orthorhombic FePtNi6 intermetallic in Cmcm, #63 | rVV10 | net magnetic moment: 0.84 μB per atom